DFT results

1. trigonal CaCdZnSb2 [P3m1, No. 156], (0001) in-plane biaxial strain of -2%: GGA-PBEsol mean atomic volume 25.7 A^3/atom
2. orthorhombic BaCaZr2O6 [Amm2, No. 38]: GGA-PBEsol mean atomic volume 14.2 A^3/atom
3. CuPt-ordered In2AsSb [R3m, No. 160]: PET-OMAD-S (machine-learned potential) mean atomic volume 31.4 A^3/atom
4. MgZnSn2O6 [R3]: GGA-PBEsol directionally averaged hole effective mass (harmonic mean) 2.020 m_e
5. rhombohedral NaBiO3 [R3c, No. 161]: GGA-PBEsol (remark: without LO-TO splitting) highest optical phonon frequency at Γ 621 1/cm
6. orthorhombic Cd3MnSe4 [Pmm2, No. 25]: r²SCAN effective mass of electrons 0.14 m_e
7. orthorhombic AlB3As4 [Imm2, No. 44]: r2SCAN+D3(BJ) a-axis length 3.511 angstrom, unit cell dimension b 24.65 angstrom, c lattice constant 5.812 angstrom, calculated density 4.741 g/cm^3, nearest-neighbor distance averaged over all atoms 2.081 angstrom, minimum distance from As to its nearest neighbors 1.902 angstrom
8. hexagonal Pt6GeSi2 [P-6, No. 174]: revPBE average DOS within approximately ±0.2 eV of the Fermi level 0.202 states/eV per atom
9. tetragonal MgZn3O4 [I-42m, No. 121], (001) in-plane biaxial strain of +1.2%: GGA-PBEsol mean atomic volume 11.9 A^3/atom
10. laffittite (AgHgAsS3): mBJ directionally averaged hole effective mass (harmonic mean) 1.193 m_e
11. CoCu [P63/mmc], +1.5% biaxial strain in the (0001) plane, other dimensions held: revTPSS magnetic moment 0.82 Bohr magnetons per atom
12. hexagonal GdZnTl [P63/mmc, No. 194], (0001) in-plane biaxial strain of +1.6%: SevenNet-0 (machine-learned potential) elastic strain energy 2.299 meV/atom, mean in-plane stress (negative in compression) 0.931 GPa
13. orthorhombic HfTi3O8 [Cmmm, No. 65], (010) biaxial strain, ε∥ = +1.5%, ε⊥ = 0: GGA-PBEsol (remark: doubtful) effective mass of electrons 1.04 m_e
14. cubic TiSiO4 [F-43m, No. 216], +2.4% shear deformation between [110] and [001]: PW91 (remark: doubtful: it includes the strain energy of another functional's geometry) elastic strain energy 1.070 meV/atom
15. trigonal Nb5Mn5Si6 [P31m, No. 157], under 4 GPa pressure: GGA-PBE average DOS within approximately ±0.4 eV of the Fermi level 0.795 states/eV per atom, spin polarisation in the vicinity of the Fermi level -6.05 %, max. atomic spin moment ms 2.507 μB
16. hexagonal TiMoN2 [P-6, No. 174], -1.5% axial strain along [1-100] at fixed cross-section: rev-vdW-DF2 average DOS within approximately ±0.4 eV of the Fermi level 0.180 states/eV per atom